Formula, Symmetry, System, Theory, Remark, Defect formation energy [eV]
ordered Ge0.625Si0.375, No. 6, "Si_Ge^× center (site 5 of 5), 32-atom cell, Ge-rich", WC, doubtful: it includes the strain energy of another functional's geometry, -0.13
Pt5NiCu6, No. 71, "V_Cu^× center (next to 4 Cu, 1 Ni and 7 Pt), 36-atom cell, from the pure elements", DFT-r2SCAN, -, 1.22
Ge2Bi3SbTe8, P1, "neutral Te-on-Bi antisite (site 1 of 3), 28-atom cell, from the pure elements", DFT-HSE06, doubtful: it includes the strain energy of another functional's geometry, 1.46
AgAl7, No. 123, "V_Al^× center (site 1 of 4), 32-atom cell, Al-rich", DFT-PBEsol, doubtful, 0.81